Simulation summary

formula  symmetry  functional  result
Pu2N2Te  I4/mmm  r²SCAN  shortest Pu–N distance 2.25 Å; shortest Pu–Te distance 3.45 Å
LaCo2GaC  Cmcm  r²SCAN  shortest Co–C distance 1.76 Å; shortest Co–Ga distance 2.51 Å; shortest La–C distance 2.75 Å
tetragonal Ni5Mg2B2As  P4/mbm  r²SCAN  shortest Ni–B distance 2.06 Å; shortest Mg–B distance 2.49 Å; shortest Ni–As distance 2.49 Å
trigonal MgLa3P2N6  P-3m1  r²SCAN  shortest P–N distance 1.65 Å; shortest Mg–N distance 2.16 Å; shortest La–N distance 2.54 Å
cubic Np3CaK4O12  Im-3m  r²SCAN  shortest Np–O distance 1.93 Å; shortest Ca–O distance 2.34 Å; shortest K–O distance 3.02 Å
LaCr2AmO6  Pmc21  r²SCAN+U  shortest Cr–O distance 1.96 Å; shortest Am–O distance 2.36 Å; shortest La–O distance 2.41 Å
orthorhombic CuNi3Ge  Cmcm  r²SCAN  shortest Ni–Cu distance 2.45 Å; shortest Ni–Ge distance 2.46 Å
Zr4RuBi2  I4/mcm  r²SCAN  nearest-neighbour Ru–Ru distance 2.73 Å; shortest Zr–Ru distance 2.77 Å; shortest Zr–Bi distance 3.06 Å
orthorhombic RbCs3Cl4  Cmmm  r²SCAN+rVV10  shortest Rb–Cl distance 3.34 Å; shortest Cs–Cl distance 3.42 Å
rhombohedral BiAg3S3  R3c  r²SCAN  shortest Ag–S distance 2.46 Å; shortest Bi–S distance 2.59 Å
monoclinic AgSO3  P2_1/c  r²SCAN  shortest S–O distance 1.46 Å; shortest Ag–O distance 2.40 Å
tetragonal Sn4Ga3CuBa2  P-4m2  r²SCAN  shortest Ga–Sn distance 2.71 Å; shortest Cu–Sn distance 2.78 Å; shortest Ba–Cu distance 3.54 Å
tetragonal Sn2AlIn  P4/mmm  r²SCAN  shortest Al–Sn distance 3.03 Å; nearest-neighbour In–In distance 3.39 Å
TiTa2C2  C2/c  r²SCAN  shortest Ti–C distance 2.11 Å; shortest Ta–C distance 2.12 Å
monoclinic VCoTlCl6  C2  r²SCAN+U+rVV10  shortest V–Cl distance 2.37 Å; shortest Co–Cl distance 2.42 Å; shortest Tl–Cl distance 3.13 Å
monoclinic CdPb2SrCl8  P2/m  r²SCAN+rVV10  shortest Cd–Cl distance 2.64 Å; shortest Sr–Cl distance 2.86 Å; shortest Pb–Cl distance 2.88 Å